Calculated properties

SevenNet-l3i5 (machine-learned potential) gives BiCsF4 [No. 166] a stiffness matrix element C44 of 18.07 GPa, a Poisson's ratio (Hill) of 0.340, an isotropic aggregate VP of 3.373 km/s, an aggregate shear-wave velocity VS of 1.661 km/s and a θD^el of 203.3 K.
PET-OMAD-S (machine-learned potential) predicts that AlN5Sc2Y2 [No. 160] has a stiffness matrix element C44 of 124.2 GPa, a Poisson's ratio (Hill) of 0.231, an isotropic aggregate VP of 8.295 km/s, an aggregate shear-wave velocity VS of 4.906 km/s and a θD^el of 710.6 K.
PET-MAD-S 1.6 (machine-learned potential) predicts that Cd2HgTe3 [P3m1] has a stiffness matrix element C44 of 6.79 GPa, a Poisson's ratio (Hill) of 0.392, an isotropic aggregate VP of 2.789 km/s, an aggregate shear-wave velocity VS of 1.174 km/s and a θD^el of 120.5 K.
PET-MAD-S 1.6 (machine-learned potential) predicts that TaNb2Si3C6 [P3m1] has a stiffness matrix element C44 of 87.95 GPa, a Poisson's ratio (Hill) of 0.267, an isotropic aggregate VP of 7.800 km/s, an aggregate shear-wave velocity VS of 4.400 km/s and a θD^el of 631.9 K.